First-principles data

When the gas-phase DEA reaction GeFI + e⁻ → GeI⁻ + F is calculated with ωB97M-V//ωB97X-D3(BJ) (remark: not checked against measurements), the thermochemical threshold energy at 0 K is 3.81 eV.
We ran r2SCAN-D4//ωB97X-D3(BJ) on the gas-phase conversion of SiBr$_{4}$ to SiBr$_{3}$Cl via protonolysis by HCl with release of HBr (remark: the same calculation in ωB97M-V missed its lab check on activation energies) and found that its activation enthalpy at 298 K (from separated reactants, singlet path) is 146.2 kJ/mol.
We ran hybrid DFT (HSE06) on a-Al$_{2}$O$_{3}$/a-InGaZn$_{4}$O$_{7}$ interface with a nearby oxygen vacancy (6.7 Å into the amorphous InGaZn4O7 from interface 2, at a site bonded to 1 Ga + 1 In + 1 Zn, Fermi level at the VBM of amorphous InGaZn4O7, against O2 molecules) (remark: one site in one model; not checked against measurements) and found that its formation energy (charge +1) is 2.23 eV and its formation energy (charge 0) is 3.79 eV.
We ran ωB97M-V/SMD//B3LYP-D4 on Si–N scission by HF(aq) at Si(NH$_{2}$)$_{2}$-NH in cyclo-Si(NH$_{2}$)$_{2}$NH(SiH$_{2}$NH)$_{3}$ (Si3N4 cluster model) (3 further explicit waters, etchant at 1 mol/L, an alternative to the lowest path found, associative path) (remark: this method missed its lab check; ωB97M-V's Si-N barriers are far below those from measured etch rates) and found that its Gibbs energy barrier at 25 °C (largest rise from the reactants or any minimum reached first) is 68.4 kJ/mol.
When Hf on the Zn site in zincblende ZnTe (with the pure elements as reservoirs) is calculated with rev-vdW-DF2 with HSE06 band edges (remark: not checked against measurements), the formation energy with Fermi level in mid gap is 1.73 eV and the most stable charge with Fermi level in mid gap is 1 e.
We ran r2SCAN+rVV10 on Cu_2 on hydroxylated α-Al$_{2}$O$_{3}$(0001) (15.3 bridging OH nm⁻²) (lowest heaped or upright form) and found that its shortest Cu-Cu distance within the cluster is 2.20 Å, its shortest distance to a surface O atom is 1.92 Å, its net Bader charge on the cluster is -0.04 e, its net Hirshfeld spin moment on the cluster is 0.0 μB and its adhesion energy against the free cluster frozen in this shape (positive if bound) is 1.63 eV.
When gaseous Ru(EtCp)(dmpd) (name: (2,4-dimethylpentadienyl)(ethylcyclopentadienyl)ruthenium (DER)) is calculated with binary-encounter-Bethe (BEB) theory on Hartree-Fock orbitals with an ωB97M-V threshold (remark: not checked against measurements; Hartree-Fock's electronic state may differ from DFT's), the total electron-impact ionization cross section at 50 eV is 36.3 Å², the total electron-impact ionization cross section at 70 eV is 38.5 Å², the total electron-impact ionization cross section at 100 eV is 37.5 Å², the total electron-impact ionization cross section at 200 eV is 29.8 Å², the total electron-impact ionization cross section at 500 eV is 17.5 Å² and the total electron-impact ionization cross section at 1000 eV is 10.6 Å².
We ran r2SCAN+rVV10 on the reaction O-H* + SiH3Cl → O-SiH3* + HCl on methylated amorphous SiO2 (a model of SiOCH), with 2.8 Si-CH3 and 1.4 OH per nm² (1.45 nm² cell) (remark: one patch of a glass that a learned potential made; the slab may have a lower form) and found that its length of the new Si-O bond in the product is 1.64 Å.
We ran HSE06 on r2SCAN geometries on an O atom (bonded to 4 In; 2.97 Å from the defect) at interstitial H (charge +1; as a hydroxyl; nearest metals Zn at 2.5 Å, In at 2.6 Å, Ga at 2.6 Å, In at 3.3 Å and Ga at 3.4 Å) in amorphous In-Ga-Zn oxide (In:Ga:Zn = 4:2:3) (remark: such values missed their lab check; a learned potential made the glass; includes a lasting rearrangement of the glass) and found that its quadrupole coupling C_Q of ¹⁷O is 2.62 MHz.
We ran DFT (r2SCAN) on an O atom (bonded to 1 In and 3 Ga; 3.95 Å from the defect) at interstitial H (charge -1; as a hydroxyl; nearest metals Ga at 2.5 Å, In at 2.6 Å, Ga at 2.7 Å, In at 2.7 Å and In at 3.5 Å) in amorphous ternary oxide containing indium and gallium in a mole ratio of 1 to 2 (remark: not checked against measurements; a learned potential made the glass; metals trap two of the electrons, and in HSE06 such forms are almost never as stable as charge +1; includes a lasting rearrangement of the glass; without the cell's charged background, about 0.2 eV higher per unit of positive charge; with the core hole its sign may differ) and found that its initial-state O 1s binding-energy shift (relative to its element's mean in the defect-free film) is -0.06 eV and its initial-state O 1s binding-energy shift (relative to the same atom without the defect) is -0.08 eV.
We ran PBE0-D3(BJ)//ωB97X-D3(BJ) on the gas-phase dissociation TiHF2 → TiHF + F (remark: not checked against measurements) and found that its bond dissociation energy at 0 K is 6.24 eV.
When atomic molybdenum adsorbed as a layer on Si-terminated Mo$_{3}$Si(110) (1.35 nm² cell) is calculated with rev-vdW-DF2, the work function (0.7 per nm²) is 4.50 eV, the mean Bader charge per adsorbate (0.7 per nm²) is 0.17 e, the work function (17.7 per nm²) is 4.19 eV and the mean Bader charge per adsorbate (17.7 per nm²) is 0.04 e.